Calculated properties

## SrNiGaGe2 [I-4m2]
DFT-r2SCAN results
states at the Fermi level per eV per atom of its element (Sr 4d): 0.28
states at the Fermi level per eV per atom of its element (Ni 3d): 0.52
states at the Fermi level per eV per atom of its element (Ga 4s): 0.057
states at the Fermi level per eV per atom of its element (Ga 4p): 0.087
states at the Fermi level per eV per atom of its element (Ge 4s): 0.035
states at the Fermi level per eV per atom of its element (Ge 4p): 0.22

## La6AsP3Se2 [C2/m]
r²SCAN+rVV10 results
states at the Fermi level per eV per atom of its element (La 5d): 0.49
states at the Fermi level per eV per atom of its element (La 4f): 0.069
states at the Fermi level per eV per atom of its element (As 4s): 0.001
states at the Fermi level per eV per atom of its element (As 4p): 0.081
states at the Fermi level per eV per atom of its element (P 3p): 0.061
states at the Fermi level per eV per atom of its element (Se 4p): 0.053

## TlAg2TeBr8 [P2/m]
r²SCAN+rVV10 results
states at the Fermi level per eV per atom of its element (Tl 6s): 0.54
states at the Fermi level per eV per atom of its element (Tl 6p): 0.020
states at the Fermi level per eV per atom of its element (Ag 4d): 0.067
states at the Fermi level per eV per atom of its element (Te 5s): 0.006
states at the Fermi level per eV per atom of its element (Te 5p): 0.022
states at the Fermi level per eV per atom of its element (Br 4p): 0.13

## Fe4AlGe [C2/m]
DFT-r2SCAN results
states at the Fermi level per eV per atom of its element (Fe 3d): 0.46
states at the Fermi level per eV per atom of its element (Al 3p): 0.19
states at the Fermi level per eV per atom of its element (Ge 4s): 0.029
states at the Fermi level per eV per atom of its element (Ge 4p): 0.20

## Ba2PdAu4Ga3 [P-4m2]
DFT-r2SCAN results
states at the Fermi level per eV per atom of its element (Ba 5d): 0.46
states at the Fermi level per eV per atom of its element (Pd 4d): 0.24
states at the Fermi level per eV per atom of its element (Au 5d): 0.093
states at the Fermi level per eV per atom of its element (Ga 4s): 0.062
states at the Fermi level per eV per atom of its element (Ga 4p): 0.67

## Sc2Ni2Zn3 [C2/m]
DFT-r2SCAN results
states at the Fermi level per eV per atom of its element (Sc 3d): 0.83
states at the Fermi level per eV per atom of its element (Ni 3d): 0.38
states at the Fermi level per eV per atom of its element (Zn 3d): 0.010

## V6AuSb [Pm-3]
DFT-r2SCAN results
states at the Fermi level per eV per atom of its element (V 3d): 0.49
states at the Fermi level per eV per atom of its element (Au 5d): 0.059
states at the Fermi level per eV per atom of its element (Sb 5s): 0.006
states at the Fermi level per eV per atom of its element (Sb 5p): 0.052

## SrCuP2 [Cmcm]
DFT-r2SCAN results
states at the Fermi level per eV per atom of its element (Sr 4d): 0.11
states at the Fermi level per eV per atom of its element (Cu 3d): 0.13
states at the Fermi level per eV per atom of its element (P 3p): 0.33

## LaFe2SiN [Cmcm]
DFT-r2SCAN results
states at the Fermi level per eV per atom of its element (La 5d): 0.038
states at the Fermi level per eV per atom of its element (La 4f): 0.011
states at the Fermi level per eV per atom of its element (Fe 3d): 0.15
states at the Fermi level per eV per atom of its element (Si 3p): 0.025
states at the Fermi level per eV per atom of its element (N 2p): 0.027

## Rh2GaSn [P4/mmm]
DFT-r2SCAN results
states at the Fermi level per eV per atom of its element (Rh 4d): 0.48
states at the Fermi level per eV per atom of its element (Ga 4s): 0.026
states at the Fermi level per eV per atom of its element (Ga 4p): 0.12
states at the Fermi level per eV per atom of its element (Sn 5s): 0.030
states at the Fermi level per eV per atom of its element (Sn 5p): 0.21

## CaNiRh2B [P4/mmm]
DFT-r2SCAN results
states at the Fermi level per eV per atom of its element (Ca 3d): 0.091
states at the Fermi level per eV per atom of its element (Ni 3d): 0.94
states at the Fermi level per eV per atom of its element (Rh 4d): 0.64
states at the Fermi level per eV per atom of its element (B 2p): 0.056

## La8Ge5As [I-4]
DFT-r2SCAN results
states at the Fermi level per eV per atom of its element (La 5d): 1.17
states at the Fermi level per eV per atom of its element (La 4f): 0.085
states at the Fermi level per eV per atom of its element (Ge 4s): 0.010
states at the Fermi level per eV per atom of its element (Ge 4p): 0.11
states at the Fermi level per eV per atom of its element (As 4s): 0.010
states at the Fermi level per eV per atom of its element (As 4p): 0.064